Simulation summary

Within DFT-r2SCAN, an O atom (bonded to 1 In, 1 Ga and 1 Zn; 3.39 Å from the defect) at interstitial H (charge -1; as a hydroxyl; nearest metals Ga at 2.3 Å, Zn at 2.5 Å, Ga at 2.7 Å, Ga at 2.8 Å and Zn at 3.0 Å) in low-density non-crystalline InGaZnO4 (mass density 4.75 g/cm³) (remark: such values missed their lab check; a learned potential made the glass; it may ionize in a larger cell; metals trap two of the electrons, and in HSE06 such forms are almost never as stable as charge +1; includes a lasting rearrangement of the glass) is found to have a nuclear quadrupole coupling constant C_Q of ¹⁷O of 5.44 MHz and an electric-field-gradient (EFG) asymmetry η of 0.23.

Within DFT-r2SCAN, an O atom (bonded to 3 In and 1 Ga; 2.50 Å from the defect) at an O vacancy (charge +2; the missing O was bonded to 4 In; nearest metals In at 2.2 Å, In at 2.2 Å, In at 2.7 Å, In at 3.4 Å and In at 3.7 Å) in non-crystalline In–Ga–Zn oxide with [In]:[Ga]:[Zn] = 4:1:1 (remark: such values missed their lab check; a learned potential made the glass; includes a lasting rearrangement of the glass) is found to have a nuclear quadrupole coupling constant C_Q of ¹⁷O of -2.13 MHz and an electric-field-gradient (EFG) asymmetry η of 0.51.

Within DFT-r2SCAN, an O atom (bonded to 4 In; 3.02 Å from the defect) (the higher in coupling of 2 such) at an O vacancy (charge +2; the missing O was bonded to 4 In; nearest metals In at 2.1 Å, In at 2.3 Å, In at 2.7 Å, In at 2.9 Å and In at 3.2 Å) in amorphous In-Ga-Zn oxide (In:Ga:Zn = 10:1:1) (remark: such values missed their lab check; a learned potential made the glass) is found to have a nuclear quadrupole coupling constant C_Q of ¹⁷O of 3.34 MHz and an electric-field-gradient (EFG) asymmetry η of 0.66.

Within DFT-r2SCAN, an O atom (bonded to 1 In and 3 Zn at 1.94 to 2.08 Å) in amorphous In-Ga-Zn oxide (In:Ga:Zn = 1:3:6) (defect-free, quenched sample 2) (remark: such values missed their lab check; a learned potential made the glass) is found to have a nuclear quadrupole coupling constant C_Q of ¹⁷O of 1.37 MHz and an electric-field-gradient (EFG) asymmetry η of 0.77.

Within LAK on r2SCAN geometries, an O atom (of a hydroxyl; neighbours In at 2.22 Å (which has 4 O), In at 2.28 Å (5 O), In at 2.47 Å (6 O); H at 0.980 Å; 0.98 Å from the defect) at an O vacancy holding two H (charge +2; as one H on metal and a hydroxyl; the missing O was bonded to 4 In; nearest metals In at 2.0 Å, In at 2.1 Å, In at 2.7 Å, In at 2.8 Å and In at 3.8 Å) in amorphous In2O3 (remark: such values missed their lab check; a learned potential made the glass) is found to have a nuclear quadrupole coupling constant C_Q of ¹⁷O of -5.49 MHz and an electric-field-gradient (EFG) asymmetry η of 0.68.

Within HSE06 on r2SCAN geometries, an O atom (bonded to 3 Ga; 2.61 Å from the defect) at an O vacancy holding one H (charge -1; as H on metal; the missing O was bonded to 3 Ga; nearest metals Ga at 1.1 Å, Ga at 1.6 Å, Ga at 2.5 Å, Ga at 3.1 Å and Ga at 3.4 Å) in amorphous Ga2O3 (remark: such values missed their lab check; a learned potential made the glass; metals trap two of the electrons, and in HSE06 such forms are almost never as stable as charge +1) is found to have a nuclear quadrupole coupling constant C_Q of ¹⁷O of 5.69 MHz.

Within LAK on r2SCAN geometries, an O atom (bonded to 3 In and 1 Zn; 2.80 Å from the defect) at an O vacancy (charge 0; the missing O was bonded to 3 In and 1 Zn; nearest metals In at 1.7 Å, In at 1.8 Å, In at 2.7 Å, Zn at 2.7 Å and In at 3.6 Å) in non-crystalline In–Ga–Zn oxide with [In]:[Ga]:[Zn] = 5:1:3 (remark: such values missed their lab check; a learned potential made the glass) is found to have a nuclear quadrupole coupling constant C_Q of ¹⁷O of 2.40 MHz.

An O atom (bonded to 2 Ga and 1 Zn; to 1 In, 1 Ga and 2 Zn without the defect; 3.51 Å from the defect) at an O vacancy holding one H (charge +1; as H on metal; the missing O was bonded to 1 In and 2 Ga; nearest metals Zn at 2.0 Å, In at 2.3 Å, Ga at 2.7 Å, Ga at 3.1 Å and Ga at 3.4 Å) in non-crystalline In–Ga–Zn oxide with [In]:[Ga]:[Zn] = 1:4:1 was studied in DFT-r2SCAN (remark: such values missed their lab check; a learned potential made the glass; includes a lasting rearrangement of the glass), where its nuclear quadrupole coupling constant C_Q of ¹⁷O equals -5.87 MHz and its electric-field-gradient (EFG) asymmetry η equals 0.87.